Calculated properties

With r²SCAN+rVV10, we obtain for C20H20F6O4PS12 (space group #2) a nearest neighbours (C–H) of 1.09 Å, a nearest neighbours (C–C) of 1.36 Å, a nearest neighbours (C–O) of 1.39 Å, a nearest neighbours (P–F) of 1.62 Å and a nearest neighbours (C–S) of 1.73 Å. With DFT-r2SCAN, we obtain for Ga2SiO4F2 (space group #62) a nearest neighbours (Si–O) of 1.64 Å and a nearest neighbours (Ga–F) of 1.89 Å. Calculations on C18H18N4O8S2Zn (space group #2) with r²SCAN+rVV10 yield a nearest neighbours (N–Zn) of 2.11 Å. Calculations on RbHgSbSe3 (space group P21/c) with r²SCAN+rVV10 yield a nearest neighbours (Sb–Se) of 2.60 Å, a nearest neighbours (Hg–Se) of 2.64 Å and a nearest neighbours (Rb–Se) of 3.45 Å. With r²SCAN+rVV10, we obtain for Na2Sr5Cl12 (space group #12) a nearest neighbours (Na–Cl) of 2.66 Å and a nearest neighbours (Sr–Cl) of 2.75 Å. With DFT-r2SCAN, we obtain for Zr2B (space group R3m) a nearest neighbours (B–B) of 1.85 Å, a nearest neighbours (Zr–B) of 2.53 Å and a nearest neighbours (Zr–Zr) of 3.14 Å. With DFT-r2SCAN, we obtain for La2Au6Al (space group P-3m1) a nearest neighbours (Au–Al) of 2.61 Å and a nearest neighbours (La–Au) of 3.18 Å. Calculations on CaYCo (space group #63) with DFT-r2SCAN yield a nearest neighbours (Co–Co) of 2.24 Å, a nearest neighbours (Y–Co) of 2.86 Å and a nearest neighbours (Ca–Co) of 3.52 Å. Calculations on Sc4In3Sn (space group #51) with DFT-r2SCAN yield a nearest neighbours (Sc–In) of 3.09 Å and a nearest neighbours (Sc–Sn) of 3.14 Å. Calculations on Tl4CrBr6 (space group P4/mnc) with r²SCAN+U+rVV10 yield a nearest neighbours (Cr–Br) of 2.53 Å and a nearest neighbours (Tl–Br) of 3.21 Å. With r²SCAN+rVV10, we obtain for Rb2SrPuBr8 (space group #10) a nearest neighbours (Pu–Br) of 2.74 Å, a nearest neighbours (Sr–Br) of 2.93 Å and a nearest neighbours (Rb–Br) of 3.28 Å. With r²SCAN+rVV10, we obtain for Sr5As2OS (space group #123) a nearest neighbours (Sr–O) of 2.37 Å, a nearest neighbours (Sr–S) of 2.83 Å and a nearest neighbours (Sr–As) of 3.29 Å. With r²SCAN+rVV10, we obtain for Fr2TlYI6 (space group Fm-3m) a nearest neighbours (Y–I) of 3.00 Å, a nearest neighbours (Tl–I) of 3.29 Å and a nearest neighbours (Fr–I) of 4.45 Å. Calculations on C5H12MnN2O9 (space group #2) with r²SCAN+U+rVV10 yield a nearest neighbours (Mn–O) of 2.18 Å. Calculations on MoFeGe (space group #216) with DFT-r2SCAN yield a nearest neighbours (Fe–Ge) of 2.42 Å and a nearest neighbours (Mo–Fe) of 2.42 Å. With r²SCAN+U, we obtain for Sr2YCu2NiO7 (space group #46) a nearest neighbours (Ni–O) of 1.85 Å, a nearest neighbours (Cu–O) of 1.92 Å, a nearest neighbours (Y–O) of 2.36 Å and a nearest neighbours (Sr–O) of 2.41 Å. Calculations on Na2RhH2F8 (space group #12) with DFT-r2SCAN yield a nearest neighbours (H–F) of 0.96 Å, a nearest neighbours (Rh–F) of 1.90 Å and a nearest neighbours (Na–F) of 2.35 Å. Calculations on C36H30Ge2O2 (space group #2) with r²SCAN+rVV10 yield a nearest neighbours (H–C) of 1.08 Å, a nearest neighbours (C–C) of 1.39 Å, a nearest neighbours (O–O) of 1.48 Å and a nearest neighbours (Ge–O) of 1.81 Å. Calculations on MnFe3Al4 (space group #123) with DFT-r2SCAN yield a nearest neighbours (Fe–Al) of 2.63 Å and a nearest neighbours (Mn–Mn) of 2.65 Å. Calculations on BiMnO2Cl (space group #11) with r²SCAN+U+rVV10 yield a nearest neighbours (Mn–O) of 2.11 Å, a nearest neighbours (Bi–O) of 2.12 Å and a nearest neighbours (Mn–Cl) of 2.46 Å. With r²SCAN+rVV10, we obtain for Sr4Te3I2 (space group #12) a nearest neighbours (Sr–Te) of 3.23 Å and a nearest neighbours (Sr–I) of 3.34 Å. Calculations on ScAg2Zn (space group #225) with DFT-r2SCAN yield a nearest neighbours (Ag–Zn) of 2.83 Å and a nearest neighbours (Sc–Ag) of 2.83 Å. Calculations on Y4InGaO (space group Cmcm) with DFT-r2SCAN yield a nearest neighbours (Y–O) of 2.30 Å, a nearest neighbours (Y–Ga) of 3.01 Å and a nearest neighbours (Y–In) of 3.14 Å. With DFT-r2SCAN, we obtain for SrFe2In9 (space group #191) a nearest neighbours (Fe–In) of 2.57 Å and a nearest neighbours (Sr–In) of 3.80 Å. With DFT-r2SCAN, we obtain for SrRu2GeN (space group #63) a nearest neighbours (Ru–N) of 1.85 Å, a nearest neighbours (Ru–Ge) of 2.54 Å and a nearest neighbours (Sr–N) of 2.75 Å. With r²SCAN+rVV10, we obtain for DyNpPo4 (space group Imm2) a nearest neighbours (Dy–Po) of 3.13 Å, a nearest neighbours (Po–Po) of 3.14 Å and a nearest neighbours (Np–Po) of 3.18 Å. Calculations on Y5ZrRu6 (space group Immm) with DFT-r2SCAN yield a nearest neighbours (Zr–Ru) of 2.82 Å and a nearest neighbours (Y–Ru) of 2.87 Å. Calculations on Ba2SnGeN (space group #11) with r²SCAN+rVV10 yield a nearest neighbours (Ge–N) of 1.86 Å, a nearest neighbours (Ba–N) of 2.66 Å and a nearest neighbours (Sn–Ge) of 2.68 Å. Calculations on In2SnSe4 (space group #12) with r²SCAN+rVV10 yield a nearest neighbours (In–Se) of 2.70 Å and a nearest neighbours (Sn–Se) of 2.97 Å. With r²SCAN+rVV10, we obtain for C40H24CuN6O6 (space group #2) a nearest neighbours (H–C) of 1.08 Å, a nearest neighbours (C–C) of 1.21 Å, a nearest neighbours (N–O) of 1.24 Å, a nearest neighbours (N–C) of 1.33 Å and a nearest neighbours (N–Cu) of 2.01 Å. Calculations on BaSr4Fe5O15 (space group Cmmm) with r²SCAN+U yield a nearest neighbours (Fe–O) of 1.92 Å, a nearest neighbours (Sr–O) of 2.68 Å and a nearest neighbours (Ba–O) of 2.74 Å. With DFT-r2SCAN, we obtain for LaAu2AlGe (space group #129) a nearest neighbours (Au–Ge) of 2.54 Å, a nearest neighbours (Au–Al) of 2.58 Å and a nearest neighbours (La–Ge) of 3.30 Å.